Calculated properties

crystal	case	theory	remark	result
freestanding (011)-oriented HfO2 thin film 4 cation layers thick, cut from the ferroelectric orthorhombic Pca2_1 phase	3 adsorbed H2O per face in a 37 Å² cell, negative face given 1 H⁺ taken from the positive face, polar direction c	r2SCAN+rVV10	not checked against measurements	average M–O_3c bond length on the positive polar face 2.10 Å; average net atomic charge (Bader) of oxygen with 3 cation neighbors at the polarization's positive face -1.31 e; mean metal–OH distance for OH bonded to 1 metal atom at the positive polar face 2.06 Å; average Bader charge of OH coordinated to 1 cation on the positively polarized surface -0.68 e; average cation–OH bond length for 2-fold coordinated OH on the positive polar surface 2.15 Å; mean atoms-in-molecules (AIM) charge of OH shared by 2 cations on the positively poled face -0.69 e
a free-standing (100) film of 8 cation layers cut from tetragonal (P42/nmc) ZrO2	indexed on a 3.6 × 3.6 × 5.2 Å cell, with 5 H2O taken up on each face per 37 Å² cell	r2SCAN+rVV10	not checked against measurements	average bond length d_avg of surface O coordinated to 3 metal atoms 2.10 Å; ⟨q_Bader⟩ of surface O_3c -1.30 e; mean OH–cation bond distance for surface OH with 1 cation neighbour 2.11 Å; average Bader charge of surface OH bonded to 1 cation -0.68 e; average bond length d_avg between surface OH and its 2 coordinating cations 2.16 Å; average Bader charge of surface OH bonded to 2 cations -0.70 e
freestanding (001)-oriented Hf0.5Zr0.5O2 thin film 8 cation layers thick, cut from the ferroelectric orthorhombic Pca2_1 phase	P ∥ c, alternating Hf/Zr planes, 2 H2O(ads) per face and 1 H⁺ moved (P+ face → P− face) per 26 Å²	r2SCAN+rVV10	not checked against measurements	mean d(M–O_3c) at the P⁻ surface 2.10 Å; mean atoms-in-molecules (AIM) charge per O atom bonded to 3 cations at the negative (P−) polar face -1.31 e; mean d(M–O_4c) at the P⁻ surface 2.19 Å; mean atoms-in-molecules (AIM) charge per O atom bonded to 4 cations at the negative (P−) polar face -1.34 e; d_avg(OH–cation) for 1-coordinate OH at the negative polar surface 2.14 Å; ⟨q_Bader⟩ for OH coordinated by 1 cation on the negative polar face -0.69 e
free-standing (10-11) film of 2 cation layers cut from hexagonal (P-3m1) La2O3	Miller indices referred to a 3.9 × 3.9 × 6.1 Å cell, clean surface	r2SCAN+rVV10	not checked against measurements; the film left that phase as it relaxed, and what it became depends on the search	average bond length d_avg of surface O coordinated to 3 metal atoms 2.35 Å; ⟨q_Bader⟩ of surface O_3c -1.37 e; average bond length d_avg of surface O coordinated to 4 metal atoms 2.35 Å; ⟨q_Bader⟩ of surface O_4c -1.34 e; average bond length d_avg of surface O coordinated to 5 metal atoms 2.69 Å; ⟨q_Bader⟩ of surface O_5c -1.43 e